NbTiSrRbO₆ in Cm, no. 8 / DFT-r2SCAN / ρ 5.28 g cm⁻³ / ΔE vs. competing phases 27 meV per atom / E_coh per atom 6.13 eV/atom
Mg3WN4 in Pmn21 / DFT-PBEsol / heat of formation -0.9 eV/atom
FeLiO₂ in Pnnm, no. 58 / r2SCAN+U / ρ 4.52 g cm⁻³ / ΔE vs. competing phases 78 meV per atom; vs expt.: FeLiO2 (cubic, Fm-3m): density = 4.368 g/cm³ (single crystal)
AgCaSb in Pnma, no. 62 / DFT-PBE / ρ 5.89 g cm⁻³ / ΔE vs. competing phases 8 meV per atom / E_coh per atom 3.08 eV/atom / D(EF) 0.015 per eV per atom
TeSe2 in P-3m1 / vdW-DF-cx / V/N 26 Å^3/atom
BaS2O7 in P-1 / DFT-r2SCAN / net magnetic moment μ 0.0 μB/atom
K₃MnCO₃As in P2₁, no. 4 / DFT-r2SCAN / ρ 2.95 g cm⁻³ / ΔE vs. competing phases 50 meV per atom / E_coh per atom 4.21 eV/atom
Sr2CoOsO6 in P-1 / DFT-r2SCAN / ρ 6.94 g cm⁻³ / ΔE vs. competing phases 14 meV per atom / E_coh per atom 5.44 eV/atom
NO2Br in Pnma / r2SCAN+rVV10 / net magnetic moment μ 0.0 μB/atom
Mg6Zr4As5Se5 in P-3m1 / r2SCAN+rVV10 / ρ 5.21 g cm⁻³ / E_coh per atom 4.51 eV/atom / D(EF) 0.291 per eV per atom
Tc₂ThO₆ in R32, no. 155 / r2SCAN linear response, mean field / molecular-field Néel point from a linear-response calculation 1071 K
LuSeF in P4/nmm, no. 129 / DFT-r2SCAN / ρ 8.95 g cm⁻³ / ΔE vs. competing phases 72 meV per atom / E_coh per atom 5.60 eV/atom